Simulation summary

Calculations on the initial uptake of bis(ethylcyclopentadienyl)ruthenium after the inhibitor aniline (100 Pa; a layer with a one-molecule gap in each cell wherever it stays) on unterminated Ru(0001) vs. β-Si₃N₄(0001) functionalized with OH at 6.0/nm² and NH at 6.0/nm² (10 Pa precursor partial pressure) with transition-state theory on r²SCAN+rVV10 (no better than guessing on published processes) (remark: this method missed its lab check on sticking probabilities; first steps on ideal surfaces, not a film's selectivity; the slab has a lower form; this approach missed its lab check on selectivity; uptake on Ru(0001) may be too high) yield a log10 of the uptake rate on Ru(0001) over that on hydroxylated Si₃N₄ at 150 °C of 23.1, a log10 of the uptake rate on Ru(0001) over that on hydroxylated Si₃N₄ at 250 °C of 18.5 and a log10 of the uptake rate on Ru(0001) over that on hydroxylated Si₃N₄ at 350 °C of 15.3.